Calculated properties

compound & system & method & remark & result \\
\hline
addition reaction MoOCl$_4$ + CH$_3$OH → Mo(CH$_3$O)(OH)Cl$_4$ in the gas phase & - & ωB97X-D3(BJ) (ωB97X-V for some structures) & - & Δ‡S at 298 K and 1 bar (singlet PES, referenced to separated reactants) -168.2 J/(mol K); zero-point energy of the singlet transition state relative to the separated reactants -4.9 kJ mol⁻¹ \\
gas-phase reaction Mo(CO)5 + SiF(OH)(OSiH3)2 → MoH(OSiF(OSiH3)2)(CO)5 & second reactant: a molecular model of a silanol beside a fluoride; surface modeled: silica & ωB97X-D3(BJ) & - & Δ‡S at 298 K and 1 bar (singlet PES, referenced to separated reactants) -200.7 J/(mol K); zero-point energy of the singlet transition state relative to the separated reactants -8.8 kJ mol⁻¹ \\
gas-phase formation of SiH(OCH$_3$)$_3$ and BH$_2$OCH$_3$ from Si(OCH$_3$)$_4$ and BH$_3$ via ligand exchange & - & ωB97X-D3(BJ) & - & Δ‡S at 298 K and 1 bar (singlet PES, referenced to separated reactants) -169.8 J/(mol K); zero-point energy of the singlet transition state relative to the separated reactants 17.5 kJ mol⁻¹ \\
gas-phase reaction Ru(C2H5)Cp(CO)2 + SiF(OSiH3)3 → RuCpF(CO)2 + Si(OSiH3)3(CH2CH3) & second reactant: a molecular model of a fluoride; surface modeled: silica & ωB97X-D3(BJ) & - & Δ‡S at 298 K and 1 bar (singlet PES, referenced to separated reactants) -218.2 J/(mol K); zero-point energy of the singlet transition state relative to the separated reactants 0.4 kJ mol⁻¹ \\
the gas-phase protolysis WH2Cp2 + HCl → WHCp2Cl + H2 & - & ωB97X-D3(BJ) & - & Δ‡S at 298 K and 1 bar (singlet PES, referenced to separated reactants) -132.3 J/(mol K); zero-point energy of the singlet transition state relative to the separated reactants 1.6 kJ mol⁻¹ \\
gas-phase protolysis Pt(CH3)2(cod) + HI → Pt(CH3)(cod)I + CH4 & cod: 1,5-cyclooctadiene & ωB97X-D3(BJ) & - & Δ‡S at 298 K and 1 bar (singlet PES, referenced to separated reactants) -151.8 J/(mol K); zero-point energy of the singlet transition state relative to the separated reactants 2.8 kJ mol⁻¹ \\
the gas-phase protolysis RuOF4 + N2H4 → RuO(NH2NH)F3 + HF & - & ωB97X-D3(BJ) & - & Δ‡S at 298 K and 1 bar (singlet PES, referenced to separated reactants) -163.6 J/(mol K); zero-point energy of the singlet transition state relative to the separated reactants -4.8 kJ mol⁻¹ \\
gas-phase reaction CoCp2 + SiH(NH2)3 → CoHCp + Si(NH2)3(cyclo[CHCHCHCHCH]) & second reactant: a molecular model of a hydride on nitride; surface modeled: silicon nitride & ωB97X-D3(BJ) & another of the model's groups binds in the highest saddle, which may lie too low & doublet TS entropy relative to isolated reactants (T = 298 K, p = 1 bar) -186.9 J/(mol K); ΔZPVE from the separated reactants to the doublet TS 9.5 kJ mol⁻¹ \\
the gas-phase reaction HF + Si(OSiH3)3 → H + SiF(OSiH3)3 & second reactant: a molecular model of an E′ centre, which is a threefold Si with an unpaired electron; surface modeled: silica & ωB97X-D3(BJ) & - & doublet TS entropy relative to isolated reactants (T = 298 K, p = 1 bar) -162.9 J/(mol K); ΔZPVE from the separated reactants to the doublet TS -1.5 kJ mol⁻¹ \\
gas-phase reaction HF + Si(OCH3)(OSiH3)3 → Si(OH)(OSiH3)3 + CH3F & second reactant: a molecular model of a methoxy group; surface modeled: silica & ωB97X-D3(BJ) & - & Δ‡S at 298 K and 1 bar (singlet PES, referenced to separated reactants) -151.9 J/(mol K); zero-point energy of the singlet transition state relative to the separated reactants -2.7 kJ mol⁻¹ \\
gas-phase reaction Si(OCH3)3(CH2CH2CH3) + cyclo[NHSiH2NHSiH2] → Si(OCH3)2(CH2CH2CH3)(cyclo[NSiH2NHSiH2]) + CH3OH & second reactant: a molecular model of a silazane ring of two Si; surface modeled: silicon nitride & ωB97X-D3(BJ) & a structure keeps a stray imaginary mode & Δ‡S at 298 K and 1 bar (singlet PES, referenced to separated reactants) -212.0 J/(mol K); zero-point energy of the singlet transition state relative to the separated reactants -1.7 kJ mol⁻¹ \\
gas-phase oxidative-addition pathway from Pt(CH$_3$)$_2$(CO) + Si$_2$H$_6$ to Pt(SiH$_3$)$_2$(CH$_3$)$_2$(CO) & - & ωB97X-D3(BJ) & - & Δ‡S at 298 K and 1 bar (singlet PES, referenced to separated reactants) -175.9 J/(mol K); zero-point energy of the singlet transition state relative to the separated reactants 6.5 kJ mol⁻¹ \\
gas-phase formation of Al(NH$_2$NH)(CH$_3$)$_2$ and H$_2$ from AlH(CH$_3$)$_2$ and N$_2$H$_4$ by protonolysis & - & ωB97X-D3(BJ) & - & Δ‡S at 298 K and 1 bar (singlet PES, referenced to separated reactants) -162.6 J/(mol K); zero-point energy of the singlet transition state relative to the separated reactants -3.8 kJ mol⁻¹ \\
the gas-phase protolysis Ru(dmpd)2 + HCOOH → Ru(HCOO)(dmpd) + Hdmpd & Hdmpd: 2,4-dimethyl-1,3-pentadiene, dmpd: 2,4-dimethylpentadienyl & ωB97X-D3(BJ) & - & Δ‡S at 298 K and 1 bar (singlet PES, referenced to separated reactants) -176.0 J/(mol K); zero-point energy of the singlet transition state relative to the separated reactants -9.1 kJ mol⁻¹ \\
gas-phase reaction HfCpCl3 + Si(NH2)4 → Hf(NHSi(NH2)3)Cl3 + CpH & second reactant: a molecular model of an amino group; surface modeled: silicon nitride & ωB97X-D3(BJ) & another of the model's groups binds in the highest saddle, which may lie too low & Δ‡S at 298 K and 1 bar (singlet PES, referenced to separated reactants) -199.8 J/(mol K); zero-point energy of the singlet transition state relative to the separated reactants -8.1 kJ mol⁻¹ \\
gas-phase oxidative addition Ru(cymene) + HI → RuH(cymene)I & cymene: p-cymene & ωB97X-D3(BJ) (ωB97X-V for some structures) & - & triplet-path activation entropy from the free reactants (298 K, 1 bar) -131.5 J/(mol K); zero-point component of ΔH‡ for the S = 1 pathway vs. separated reactants 3.1 kJ mol⁻¹ \\
the gas-phase reaction HfCpCl3 + SiF(OH)(OSiH3)2 → Hf(OSiF(OSiH3)2)CpCl2 + HCl & second reactant: a molecular model of a silanol beside a fluoride; surface modeled: silica & ωB97X-D3(BJ) & - & Δ‡S at 298 K and 1 bar (singlet PES, referenced to separated reactants) -238.2 J/(mol K); zero-point energy of the singlet transition state relative to the separated reactants -5.4 kJ mol⁻¹ \\
gas-phase reaction Ru(TMM)(CO)$_2$ + Si$_2$H$_6$ → Ru(SiH$_3$)$_2$(TMM)(CO)$_2$ & tmm: trimethylenemethane & ωB97X-D3(BJ) & - & Δ‡S at 298 K and 1 bar (singlet PES, referenced to separated reactants) -173.9 J/(mol K); zero-point energy of the singlet transition state relative to the separated reactants 6.3 kJ mol⁻¹ \\
protonolysis reaction RhCl₃(g) + HI(g) → RhCl₂I(g) + HCl(g) & - & ωB97X-D3(BJ) & a ground state's spin is unsure & Δ‡S at 298 K and 1 bar (singlet PES, referenced to separated reactants) -142.8 J/(mol K); zero-point energy of the singlet transition state relative to the separated reactants 1.8 kJ mol⁻¹ \\
the gas-phase reaction Hf(CH3O)3Cp + C6H5OH → Hf(OC6H5)(CH3O)2Cp + CH3OH & second reactant: a molecular model of a phenolic hydroxyl; surface modeled: an oxidised carbon mask, or a resist & ωB97X-D3(BJ) & - & Δ‡S at 298 K and 1 bar (singlet PES, referenced to separated reactants) -208.2 J/(mol K); zero-point energy of the singlet transition state relative to the separated reactants -4.4 kJ mol⁻¹ \\
gas-phase ligand exchange Ni(CH2CHCH2)Cp + SiH2Cl2 → NiCpCl + SiH2ClCH2CHCH2 & - & ωB97X-D3(BJ) & spin-contaminated & Δ‡S at 298 K and 1 bar (singlet PES, referenced to separated reactants) -170.9 J/(mol K); zero-point energy of the singlet transition state relative to the separated reactants 2.3 kJ mol⁻¹ \\
gas-phase protolysis TiCpCl3 + HCOOH → Ti(HCOO)CpCl2 + HCl & - & ωB97X-D3(BJ) & - & Δ‡S at 298 K and 1 bar (singlet PES, referenced to separated reactants) -195.1 J/(mol K); zero-point energy of the singlet transition state relative to the separated reactants -6.7 kJ mol⁻¹ \\
gas-phase formation of Al(SiCl$_3$)(CH$_3$)$_2$ and HCl from Al(CH$_3$)$_2$Cl and SiHCl$_3$ by silylation & - & ωB97X-D3(BJ) & - & Δ‡S at 298 K and 1 bar (singlet PES, referenced to separated reactants) -165.7 J/(mol K); zero-point energy of the singlet transition state relative to the separated reactants -5.7 kJ mol⁻¹ \\
gas-phase reaction Si(CH3)3(OCH3) + Si(OH)2(OSiH3)2 → Si(CH3)3(OSi(OH)(OSiH3)2) + CH3OH & second reactant: a molecular model of a geminal silanol; surface modeled: silica & ωB97X-D3(BJ) & - & Δ‡S at 298 K and 1 bar (singlet PES, referenced to separated reactants) -215.0 J/(mol K); zero-point energy of the singlet transition state relative to the separated reactants 5.9 kJ mol⁻¹ \\
gas-phase formation of Ir(CH$_3$)(CO)$_3$ and Al(CH$_2$CHCH$_2$)(CH$_3$)$_2$ from Ir(CH$_2$CHCH$_2$)(CO)$_3$ and Al(CH$_3$)$_3$ via ligand exchange & - & ωB97X-D3(BJ) & - & Δ‡S at 298 K and 1 bar (singlet PES, referenced to separated reactants) -192.3 J/(mol K); zero-point energy of the singlet transition state relative to the separated reactants 5.9 kJ mol⁻¹ \\
gas-phase ligand exchange Ir(acac)(cod) + SiH2Cl2 → Ir(cod)Cl + SiH2ClOC(CH3)(CHC(CH3)(O)) & acac: acetylacetonate, cod: 1,5-cyclooctadiene & ωB97X-D3(BJ) & - & Δ‡S at 298 K and 1 bar (singlet PES, referenced to separated reactants) -188.4 J/(mol K); zero-point energy of the singlet transition state relative to the separated reactants 3.4 kJ mol⁻¹ \\
abstraction SnCl$_4$(g) + H(g) → SnCl$_3$(g) + HCl(g) & - & ωB97X-D3(BJ) & - & doublet TS entropy relative to isolated reactants (T = 298 K, p = 1 bar) -76.7 J/(mol K); ΔZPVE from the separated reactants to the doublet TS 1.9 kJ mol⁻¹ \\
gas-phase formation of Ir(CH$_3$O)(CO)$_3$ and CH$_3$CHCH$_2$ from Ir(CH$_2$CHCH$_2$)(CO)$_3$ and CH$_3$OH by protonolysis & - & ωB97X-D3(BJ) & - & Δ‡S at 298 K and 1 bar (singlet PES, referenced to separated reactants) -167.9 J/(mol K); zero-point energy of the singlet transition state relative to the separated reactants -7.7 kJ mol⁻¹ \\
gas-phase reaction HfCpCl3 + cyclo[NHSiH2NHSiH2] → Hf(NHSiH2NHSiH2Cl)CpCl2 & second reactant: a molecular model of a silazane ring of two Si; surface modeled: silicon nitride & ωB97X-D3(BJ) & a structure keeps a stray imaginary mode & Δ‡S at 298 K and 1 bar (singlet PES, referenced to separated reactants) -209.5 J/(mol K); zero-point energy of the singlet transition state relative to the separated reactants 8.7 kJ mol⁻¹ \\
the gas-phase reaction Si(OCH3)3(CH2CH2CH3) + Si(OH)(OSiH3)3 → Si(OCH3)2(CH2CH2CH3)(OSi(OSiH3)3) + CH3OH & second reactant: a molecular model of a lone silanol; surface modeled: silica & ωB97X-D3(BJ) & - & Δ‡S at 298 K and 1 bar (singlet PES, referenced to separated reactants) -261.7 J/(mol K); zero-point energy of the singlet transition state relative to the separated reactants 2.7 kJ mol⁻¹ \\
addition reaction MoO$_2$Br$_2$ + SiH$_4$ → MoO(SiH$_3$)(OH)Br$_2$ in the gas phase & - & ωB97X-D3(BJ) & - & Δ‡S at 298 K and 1 bar (singlet PES, referenced to separated reactants) -140.9 J/(mol K); zero-point energy of the singlet transition state relative to the separated reactants 0.3 kJ mol⁻¹ \\
gas-phase reaction MoO2Br2 + SiH3NHSiH3 → MoO2(N(SiH3)2)Br + HBr & second reactant: a molecular model of an imide bridge; surface modeled: silicon nitride & ωB97X-D3(BJ) & - & Δ‡S at 298 K and 1 bar (singlet PES, referenced to separated reactants) -185.1 J/(mol K); zero-point energy of the singlet transition state relative to the separated reactants -10.3 kJ mol⁻¹ \\